Simulation summary

ordered AlP0.25As0.75 in Amm2; DFT (PBEsol); ΔEf: -0.46 eV per atom